First-principles data

crystal; system; method; remark; QCC C_Q for In-115 [MHz]; EFG tensor asymmetry
amorphous InGaZnO₄ quenched at 3 K/ps; "In atom (bonded to 6 O; to 5 O without the defect; 2.60 Å from the defect) at an O vacancy holding two H (charge +2; as one H on metal and a hydroxyl; the missing O was bonded to 2 In and 1 Ga; nearest metals Ga at 1.9 Å, In at 2.0 Å, In at 2.3 Å, Ga at 3.3 Å and Zn at 3.6 Å)"; DFT (r2SCAN); "such values missed their lab check, which had only other elements; a learned potential made the glass"; 117; 0.85